dangling bond of C3≡Si• type near the SiO2 interface with both polar faces of 4H-SiC (model 3), 0.7 Å deep in 4H-SiC, interface 1, Si-face (0001) 4H-SiC/SiO2 / HSE06 hybrid DFT (remark: one site in one model; shallow levels aren't counted) / stable charge with the Fermi level at the VBM of 4H-SiC: 1 e / stable charge with the Fermi level at the CBM of 4H-SiC: -1 e
near-interface oxygen vacancy at Al2O3/4H-SiC(0001), interface 2 between 4H-SiC (C face, (000-1)) and amorphous Al2O3, 1.8 Å into the Al2O3, 3 Al nearest neighbours / HISS (remark: one site in one model; shallow levels aren't counted; includes a wider rearrangement of the stack; a lower structure may be missing) / stable charge with the Fermi level at the VBM of 4H-SiC: 2 e / stable charge with the Fermi level at the CBM of 4H-SiC: -2 e